Computed values

When the (013) surface of samarium telluride Sm2Te3 (space group #62) is calculated with band alignment in G0W0 (on r2SCAN's bands) (remark: 4f levels left out), the ionisation energy by G0W0 is 5.20 eV and the electron affinity by G0W0 at the most stable face is 4.51 eV.
When the (010) surface of lanthanum gallium selenide LaGaSe2 (space group #6) is calculated with band alignment in G0W0 (on r2SCAN's bands) (remark: a learned potential puts a cut that couldn't be used 0.07 J/m² lower), the ionisation energy by G0W0 is 5.02 eV and the electron affinity by G0W0 at the most stable face is 3.93 eV.
When a (110)-oriented Mg2GaPN4 surface (space group #31) is calculated with band alignment in G0W0 (on r2SCAN's bands), the ionisation energy by G0W0 is 5.79 eV, the electron affinity by G0W0 is 1.12 eV, the barrier for holes from CdTe by G0W0 at the most stable face is -0.50 eV, the limiting barrier from CdTe by G0W0 is -0.50 eV and the barrier for electrons from CdTe by G0W0 at the most stable face is 3.37 eV.
We ran band alignment in G0W0 (on r2SCAN's bands) on the (130) surface of cesium lanthanum iodide CsLa2I7 (space group #65) (remark: about 0.5 eV less on a face of like energy; the crystal distorts in a learned potential) and found that its ionisation energy by G0W0 is 7.60 eV, its electron affinity by G0W0 is 3.72 eV, its barrier for holes from rutile TiO2 by G0W0 is -0.58 eV and its limiting barrier from rutile TiO2 by G0W0 is -0.58 eV.
When the (0001) surface of SrBi2O6 (space group P-31m) is calculated with band alignment in G0W0 (on r2SCAN's bands) (remark: about 1.9 eV more on a face of like energy), the ionisation energy by G0W0 is 6.76 eV and the electron affinity by G0W0 at the most stable face is 3.65 eV.
We ran band alignment in G0W0 (on r2SCAN's bands) on the (310) surface of potassium lead oxide K2Pb2O3 (space group #199) (remark: from the mean of two faces 0.3 eV apart; about 1.1 eV more on a face of like energy) and found that its ionisation energy by G0W0 is 3.98 eV and its electron affinity by G0W0 at the most stable face is 1.07 eV.
When a (11-1)-oriented Ga2Si2O7 surface (space group #15) is calculated with band alignment in G0W0 (on r2SCAN's bands) (remark: about 0.3 eV more on a face of like energy), the ionisation energy by G0W0 is 10.29 eV and the electron affinity by G0W0 at the most stable face is 2.92 eV.
When a (100)-oriented Pb3(PO4)2 surface (space group #15) is calculated with G0W0@r2SCAN, with the vacuum from r2SCAN, the ionisation energy by G0W0 is 6.94 eV and the electron affinity by G0W0 is 1.22 eV.
When the (10-1) surface of K3La(PO4)2 (space group P21/m) is calculated with band alignment in G0W0 (on r2SCAN's bands), the ionisation energy by G0W0 is 7.68 eV and the electron affinity by G0W0 is -0.85 eV.
When a (010)-oriented wurtz-stannite Ag2CdSiS4 surface is calculated with band alignment in G0W0 (on r2SCAN's bands), the ionisation energy by G0W0 is 6.56 eV and the electron affinity by G0W0 at the most stable face is 4.16 eV.
When a (0001)-oriented BiScTeO6 surface (space group #163) is calculated with band alignment in G0W0 (on r2SCAN's bands), the ionisation energy by G0W0 is 6.56 eV, the electron affinity by G0W0 is 2.47 eV, the barrier for holes from silicon by G0W0 at the most stable face is 0.62 eV, the limiting barrier from silicon by G0W0 is 0.62 eV and the barrier for electrons from silicon by G0W0 at the most stable face is 2.15 eV.
We ran band alignment in G0W0 (on r2SCAN's bands) on a (010)-oriented CdAlSbTe surface (space group #31) (against: water) and found that its ionisation energy by G0W0 is 5.77 eV, its electron affinity by G0W0 is 3.84 eV, its margin for making hydrogen at pH 7 by G0W0 is 0.19 eV, its margin for making oxygen at pH 7 by G0W0 is 0.51 eV and its limiting margin for splitting neutral water by G0W0 at the most stable face is 0.19 eV.